First-principles data

gaseous CoCp(C2H4)2, name: (cyclopentadienyl)bis(ethylene)cobalt
functional: binary-encounter-Bethe (BEB) theory on Hartree-Fock orbitals with an ωB97M-V threshold
remark: not checked against measurements; Hartree-Fock's electronic state may differ from DFT's
total ionization cross section at an incident electron energy of 50 eV: 22.0 Å²
total ionization cross section at an incident electron energy of 70 eV: 23.7 Å²
total ionization cross section at an incident electron energy of 100 eV: 23.5 Å²
total ionization cross section at an incident electron energy of 200 eV: 19.4 Å²
total ionization cross section at an incident electron energy of 500 eV: 11.8 Å²
total ionization cross section at an incident electron energy of 1000 eV: 7.27 Å²

a-Al2O3 with an OH site density of 7.2 sites/nm², reaction O-[C3H9Si]* + MoO2Cl2 → O-MoO2Cl* + [C3H9Si]Cl at a full inhibitor layer of chlorotrimethylsilane (bound by SiMe3Cl + H* → SiC3H9* + HCl; 2.7 per nm²), less one molecule per cell,, 1.11 nm² supercell
functional: r2SCAN+rVV10
remark: one patch of a glass that a learned potential made; the slab has a lower form
Bader atomic charge of the O atom taking part in the reaction, at the transition state: -1.40 e
Bader atomic charge of the Si atom taking part in the reaction, at the transition state: 2.91 e
Bader atomic charge of the Mo atom taking part in the reaction, at the transition state: 2.60 e
Bader atomic charge of the Cl atom taking part in the reaction, at the transition state: -0.65 e

formation of the C2H4⁺ fragment ion via e⁻ + Ru(C2H4) → Ru + C2H4⁺ + 2e⁻ in the gas phase
functional: CCSD(T)//ωB97X-D3(BJ)
remark: not checked against measurements; an atom's spin-orbit lowering may be too small
0 K thermochemical threshold energy: 11.92 eV

bond-breaking step that turns adsorbed SiH3Cl into adsorbed SiH3 plus chlorine adatom on Si/Ti-terminated Ti5Si3(0001)
functional: r2SCAN+rVV10//rev-vdW-DF2
remark: the same calculation in rev-vdW-DF2 missed its lab check; run without spin, with rev-vdW-DF2's change with spin added; the program warned about an electronic state; an earlier saddle may be higher; it probably has a faster way to split; no saddle, and the path may rise further
peak energy of the proposed reaction pathway with respect to the adsorbed reactant: 0.06 eV
E_max(proposed path) − E(gas-phase reactant): -2.73 eV

SiGe (F-43m) at a substitutional Ga doping level of 8.7×10²⁰ cm⁻³ (Ge-site dopant fraction x = 3.7%), chemically ordered alloy, periodic neutral impurities, r2SCAN lattice of the undoped host
functional: r2SCAN
remark: the same calculation in HSE06 missed its lab check
rigid-band optical mass change on switching on spin-orbit coupling (undoped host at the same hole concentration): 8 %

clean RuAl(110) slab, I atom (bonded to Si; one of 2 alike) of intact adsorbed SiI4, θ = 1.00 nm⁻²
functional: PBEsol ΔSCF on r2SCAN+rVV10 geometries
remark: its lab check passed, but had no case like this; at best metastable, as a reacted form is lower; a charge-transfer final state, so the main line may lie higher
binding energy of the I 3d5/2 photoemission line (zero at the Fermi level, calibrated using one measured line): 619.05 eV

amorphous InGaZnO4, Zn atom (bonded to 5 O; 2.90 Å from the defect) at interstitial H (charge +1; as a hydroxyl; nearest metals Zn at 2.3 Å, Zn at 2.6 Å, Zn at 2.6 Å, Zn at 2.7 Å and Ga at 2.8 Å)
functional: r2SCAN
remark: not checked against measurements; a learned potential made the glass; without the cell's charged background, about 0.2 eV higher per unit of positive charge; with the core hole its sign may differ
initial-state chemical shift of the Zn 1s binding energy from its mean in the defect-free film: -0.09 eV
initial-state ΔBE(Zn 1s) vs. the same atom without the defect: 0.05 eV

pair of neutral Be and Rh atoms in vacuum, lowest of the calculated electronic states
functional: scalar-relativistic r2SCAN
relative energy E_rel of the second-lowest vs. the lowest electronic configuration found at 1.5 Å: 0.73 eV
relative energy E_rel of the second-lowest vs. the lowest electronic configuration found at 1.6 Å: 0.74 eV

hydroxylated monoclinic ZrO2(-111), with 4.5 bridging OH per nm², surface Zr atom (bonded to 7 O, and to O of the adsorbate; 1.9 Å below the adsorbate-free surface's top heavy atom) beside reacted H2O2 (split into HO2 (on Zr) and H (on O)), coverage 0.75 per nm²
functional: HSE06 ΔSCF on r2SCAN+rVV10 geometries
remark: its lab check passed, but had no case like this; its calibration, in a metal, may not carry over; other products may be lower; less sure for a transition metal in a compound
Zr 3d5/2 binding energy (referenced to the vacuum level of the adsorbate-free surface, calibrated to one measured line): 186.36 eV

a-SiO2 with an OH site density of 4.1 sites/nm², reaction O-H* + AlMe3 → O-AlMe2* + CH4 (AlMe3 = trimethylaluminium) at a full inhibitor layer of bis(dimethylamino)dimethylsilane (bound by SiMe2(NMe2)2 + H* → SiC4H12N* + C2H7N; 2.1 per nm²), less one molecule per cell,, 1.45 nm² supercell, gas pressure 10 Pa
functional: transition-state theory on rev-vdW-DF2//r2SCAN+rVV10
remark: not checked against measurements; one patch of a glass that a learned potential made; the reference layer relaxed to a lower form; the slab has a lower form; with estimated vibrations
common logarithm of the net per-site reaction rate in s⁻¹ at 150 °C, competition from other reactions ignored: 2.7
common logarithm of the net per-site reaction rate in s⁻¹ at 250 °C, competition from other reactions ignored: 2.1
common logarithm of the net per-site reaction rate in s⁻¹ at 350 °C, competition from other reactions ignored: 1.7

fragmentation of an isolated Mn(CO)4 molecule into Mn(CO)3⁻ and CO upon electron attachment
functional: r2SCAN-D4//ωB97X-D3(BJ)
remark: not checked against measurements; the double hybrid and the other functionals disagree; a ground state's spin is unsure
0 K thermochemical threshold energy: 0.00 eV

rutile SnO2 [P42/mnm], vacancy of O next to a vacancy of Sn, charge -1, spin 1/2, about C1 symmetry, nucleus: O with 2 Sn at 2.07 to 2.09 Å, with the most spin
functional: HSE06
Fermi contact hyperfine coupling a_iso of ¹⁷O: -50.8 MHz
anisotropic part b of the ¹⁷O hyperfine interaction (A∥ = a_iso + 2b): -134 MHz
eQV_zz/h at the ¹⁷O nucleus: -14.3 MHz
quadrupolar asymmetry parameter ηQ: 0.68
local spin population from Voronoi analysis: 0.918 electrons
l = 0 projected spin population in the atom's PAW sphere: 0.013 electrons

B on S's site in free-standing monolayer 1T-SnS2
functional: HSE06
remark: the same atoms are lower as another defect; such sites, shapes and spins missed their lab check
total spin moment, charge state 0: 1 μ_B
separation between the B atom and its closest neighbour, S, for q = 0: 1.82 Å
Bader net charge on boron in charge state 0: 0.23 e
total spin moment, charge state -1: 0.0 μ_B
separation between the B atom and its closest neighbour, S, for q = -1: 1.89 Å
Bader net charge on boron in charge state -1: 0.09 e

Mo (110), bare, reaction Ru(EtCp)2 → C14H17Ru* + H* (by C-H scission; Ru(EtCp)2 = bis(ethylcyclopentadienyl)ruthenium) at a full inhibitor layer of bis(dimethylamino)dimethylsilane (bound by SiMe2(NMe2)2 → SiC6H17N2* + ½ H2; 2.0 per nm²), less one molecule per cell,, 1.54 nm² supercell
functional: rev-vdW-DF2//r2SCAN+rVV10
remark: not checked against measurements; an unconfirmed saddle; the inhibitors move aside, over an unknown barrier
transition-state level, with the zero of energy at the separated reactants: -1.97 eV
inhibitor-induced shift in transition-state energy (inhibited minus uninhibited surface, each at its best site): 0.73 eV

La dissolved interstitially in a-SiCN:H with 39% H, q = +2 e, Fermi level in mid-gap, arithmetic mean over the global-minimum sites of the cells
functional: r2SCAN+rVV10 on r2SCAN geometries
remark: not checked against measurements; the glass is a bond-switching model; the glass settled further in some cells
incorporation energy with respect to bulk La: 0.92 eV
solution energy relative to an isolated La atom: -3.29 eV

H at the Rh(111)/TiN(111) coincidence interface with N-terminated TiN, 1 solute per 1.00 nm², 16:13 surface unit cell match, twist angle 13.9°, TiN strain -0.4% and -0.4%
functional: PBEsol
remark: the same calculation in r2SCAN missed its lab check; an idealized interface, with no sites tried inside the TiN
solute-induced change in the work of separation per solute atom in the Rice-Wang model, solute on the Rh side after fracture (negative = embrittling): -0.79 eV